{"formula": "AsAu2", "sg": "Fm-3m", "xc": "GGA-PBEsol", "remark": "without LO-TO splitting", "highest phonon wavenumber at q = 0 (without LO–TO splitting) [cm-1]": 119}
{"formula": "ZnRuAs", "sg": "P-62m", "xc": "MACE-MPA-0 (machine-learned potential)", "remark": "without LO-TO splitting", "highest phonon wavenumber at q = 0 (without LO–TO splitting) [cm-1]": 261}
{"formula": "Co3CrIr3V", "sg": "P-6m2", "xc": "r²SCAN", "remark": "doubtful; without LO-TO splitting", "highest phonon wavenumber at q = 0 (without LO–TO splitting) [cm-1]": 270}
{"formula": "D03 AlCu3", "xc": "r²SCAN", "remark": "without LO-TO splitting", "highest phonon wavenumber at q = 0 (without LO–TO splitting) [cm-1]": 301}
{"formula": "Mo4RuW", "sg": "P4/mmm", "xc": "MACE-MPA-0 (machine-learned potential)", "remark": "without LO-TO splitting", "highest phonon wavenumber at q = 0 (without LO–TO splitting) [cm-1]": 219}
{"formula": "As2B3GaSb2", "sg": "Cm", "case": "ε_[010] = +2%, uniaxial", "xc": "PET-OMAD-S (machine-learned potential)", "remark": "without LO-TO splitting", "highest phonon wavenumber at q = 0 (without LO–TO splitting) [cm-1]": 626}
{"formula": "AuCu2S4Sb", "sg": "I-42m", "xc": "HSEsol", "remark": "without LO-TO splitting", "highest phonon wavenumber at q = 0 (without LO–TO splitting) [cm-1]": 365}
{"formula": "CoIr3Sb4Te4", "sg": "R3", "case": "ε_biax = +1.2% in the (0001) plane", "xc": "PET-OMat-S (machine-learned potential)", "remark": "without LO-TO splitting", "highest phonon wavenumber at q = 0 (without LO–TO splitting) [cm-1]": 217}
{"formula": "BeHgMg2S4", "sg": "R3m", "xc": "B3LYP", "remark": "without LO-TO splitting", "highest phonon wavenumber at q = 0 (without LO–TO splitting) [cm-1]": 595}
{"formula": "CdPtSc", "sg": "I4mm", "xc": "PET-OMat-S (machine-learned potential)", "remark": "without LO-TO splitting", "highest phonon wavenumber at q = 0 (without LO–TO splitting) [cm-1]": 242}
{"formula": "AcAg2BS4", "sg": "I222", "case": "ε_[100] = -1.2%, uniaxial", "xc": "GGA-PBEsol", "remark": "without LO-TO splitting", "highest phonon wavenumber at q = 0 (without LO–TO splitting) [cm-1]": 642}
{"formula": "Sr2TaNbO7", "sg": "Cm", "case": "-4.5% biaxial strain in the (001) plane, other dimensions held", "xc": "r²SCAN", "remark": "without LO-TO splitting", "highest phonon wavenumber at q = 0 (without LO–TO splitting) [cm-1]": 949}